Formula  Symmetry  Case  Theory  Remark  Substitution energy E<sub>sub</sub> [eV]
nickel  -  W substitutional, substituted fraction x = 1/27  HSE06 hybrid DFT  doubtful  -0.16
ZnGaNO  Pca21  As substituting for N, 1 in 8  r2SCAN meta-GGA  -  2.38
AuNi<sub>5</sub>Te<sub>8</sub>  I-4m2, #119  Ni-site Pt (4-fold site), substituted fraction x = 1/10  r²SCAN+rVV10  -  -0.29
CaC2-type yttrium dicarbide  -  C-site F, substituted fraction x = 1/16  HSE06 hybrid DFT  -  -2.26
SrNi2Si2N  I4/mmm  La substituting for Sr, 1 in 5  GGA-PBEsol  -  -0.83
Ba2Mg4In3Ga  C222  Sn substituting for In (4-fold site), 1 in 9  HSE06 hybrid DFT  -  -0.42
ordered LaPd<sub>2</sub>Ga<sub>0.5</sub>Al<sub>1.5</sub>  C222, #21  La-site Zr, substituted fraction x = 1/6  r2SCAN meta-GGA  -  1.27
GaTiZnZr  I-4m2, #119  Zr-site Sc, substituted fraction x = 1/8  MACE-MPA-0 (machine-learned potential)  -  -0.04